Simulation summary

rev-vdW-DF2 gives TaI on N-terminated ε-TaN(10-11) a closest Ta(ads)–N(surf) contact of 1.99 Å, a shortest Ta(adsorbate)–Ta(surface) bond length of 2.82 Å and a d(Ta–I) in the adsorbate of 2.67 Å.